{"formula": "methylated amorphous SiO2 (a model of SiOCH), with 2.8 Si-CH3 and 1.4 OH per nm²", "case": "reaction O-H* + Ru(EtCp)(dmpd) → O-Ru(EtCp)* + Hdmpd (Ru(EtCp)(dmpd) = (2,4-dimethylpentadienyl)(ethylcyclopentadienyl)ruthenium) at a full inhibitor layer of bis(dimethylamino)dimethylsilane (bound by SiMe2(NMe2)2 + H* → SiC4H12N* + C2H7N; 0.7 per nm²), 1.45 nm² cell, gas at 10 Pa", "xc": "transition-state theory on rev-vdW-DF2//r2SCAN+rVV10", "remark": "not checked against measurements; a spectator ligand has slipped on or left its metal; from a constrained structure, not a true saddle; one patch of a glass that a learned potential made; the slab may have a lower form; the top may be a constrained point on the way into the layer; with estimated vibrations", "log10(k/s⁻¹) from the adsorbed state at 250 °C": -3.4, "log10(k_−1/s⁻¹) for the reverse step at 250 °C": 5.9}